DFT results

PBE gives the (100) IrNiGe₂ surface [Pmn2₁, orthorhombic] (5.4-Å-thick slab) an average nearest-neighbor distance of 2.405 angstrom, a slab thickness between the outermost nuclei of 3.579 angstrom and a minimum nearest-neighbour distance of 2.365 angstrom.
PBE gives a neutral vacant Hf site (VHf) (site 1 of 2) in Hf₃TiC₄ [Cmmm, orthorhombic] (32-atom supercell) an average displacement of first-nearest-neighbor atoms away from the defect site of 0.071 angstrom and a largest host-atom relaxation distance of 0.085 angstrom.
PBE gives the (100) GeSiO₄ surface [Cmmm, orthorhombic] (6.1-Å-thick slab) a γ_surf of 0.72 J/m².
PBEsol+D3(BJ) predicts that a thin (001)-oriented layer of CaAg (approximately 14 Å thick) has a DOS within ~0.2 eV of E_F of 0.623 states/eV per atom.